MgS2 (Pa-3, no. 205) (temperature: 300, doping: 20) was studied in r2SCAN meta-GGA, where its complexity factor with 10²⁰ holes per cm³ at 300 K equals 5.6, its peak power factor with holes at 300 K for 10 fs equals 22.5 μW/(cm K²), its peak power factor with holes at 300 K for 10 fs along the best axis equals 22.5 μW/(cm K²) and its ratio of the best axis's peak power factor with holes at 300 K to the worst axis's at that doping equals 1.0.